DFT results

According to r2SCAN with HSE06 band edges, the K self-interstitial in tetragonal KHF₂ (in the growth regime where the defect forms most readily) has a formation energy (charge +1, Fermi level at VBM) of -3.04 eV and a formation energy (charge 0, Fermi level at VBM) of 6.14 eV.